First-principles data

## delta-WN [P-6m2], neutral W vacancy, W-rich
DFT-r2SCAN results
defect formation enthalpy ΔHf: -3.15 eV

## Ba2Zn2Bi2O [P63/mmc], neutral vacancy on the bismuth sublattice (VBi), Bi-rich
r2SCAN+rVV10 results
defect formation enthalpy ΔHf: 2.81 eV

## Ba6Au3In [P21/m], neutral Au vacancy, site 2e at 0.34 0.25 0.92, Au-rich
DFT-r2SCAN results
defect formation enthalpy ΔHf: 1.53 eV

## CeIr2B2 [Fddd], neutral vacancy on the cerium sublattice (VCe), Ce-rich
DFT-r2SCAN results
defect formation enthalpy ΔHf: 3.26 eV

## HfCrP [Pnma], neutral vacancy on the phosphorus sublattice (VP), P-rich
DFT-r2SCAN results
defect formation enthalpy ΔHf: 4.56 eV

## Li7TaO6 [R3], neutral vacancy on the lithium sublattice (VLi), site 9b at 0.02 0.73 0.56, Li-rich
DFT-r2SCAN results
defect formation enthalpy ΔHf: 4.19 eV

## CaAgP [P-62m], neutral P vacancy, site 1a at 0 0 0, P-rich
DFT-r2SCAN results
defect formation enthalpy ΔHf: 2.53 eV

## Sr3ZnCoO6 [C2/c], neutral O vacancy, site 8f at 0.07 0.34 0.04, O-rich
r2SCAN+U results
defect formation enthalpy ΔHf: 2.11 eV

## L21 Ni2VGa, neutral vacancy on the gallium sublattice (v_Ga), Ga-rich
DFT-r2SCAN results
defect formation enthalpy ΔHf: 2.08 eV

## HfNb2Si2 [P4/mbm], neutral vacancy on the silicon sublattice (VSi), Si-rich
DFT-r2SCAN results
defect formation enthalpy ΔHf: 2.80 eV

## Zn4P6ON12 [I-43m], neutral O vacancy, O-rich
DFT-r2SCAN results
defect formation enthalpy ΔHf: 4.86 eV

## BaB2Se6 [Cmce], neutral vacancy on the boron sublattice (VB), B-rich
DFT-r2SCAN results
defect formation enthalpy ΔHf: 2.08 eV

## Ni3S4 [Fd-3m], neutral vacancy on the nickel sublattice (VNi), site 8a at 0.12 0.12 0.12, Ni-rich
DFT-r2SCAN results
defect formation enthalpy ΔHf: 1.54 eV

## foordite (SnNb2O6), neutral vacancy on the tin sublattice (VSn), Sn-rich
DFT-r2SCAN results
defect formation enthalpy ΔHf: 3.49 eV

## orthorhombic CaZrO3 [Pnma], neutral vacancy on the zirconium sublattice (VZr), Zr-rich
DFT-r2SCAN results
defect formation enthalpy ΔHf: 15.97 eV

## BiO2 [C2/c], neutral vacancy on the bismuth sublattice (VBi), site 4c at 0.25 0.25 0, Bi-rich
DFT-r2SCAN results
defect formation enthalpy ΔHf: 7.80 eV